Calculated properties

WSe2, sheet, two layers, parallel, Se over W by LDA (remark: doubtful) → CBM depth below vacuum 3.98 eV